cubic diindium trioxide, interstitial cobalt atom (Co<sub>i</sub>) by r2SCAN -> Bader charge of the Co atom in charge state +4 1.54 e, Bader charge of the Co atom in charge state +3 1.31 e, Bader charge of the Co atom in charge state +2 1.20 e, Bader charge of the Co atom in charge state +1 0.80 e
tetragonal lead(II) titanate, cobalt incorporated on the titanium sublattice (CoTi) by r2SCAN -> Bader charge of the Co atom in charge state 0 1.77 e, Bader charge of the Co atom in charge state -1 1.62 e, Bader charge of the Co atom in charge state -2 1.36 e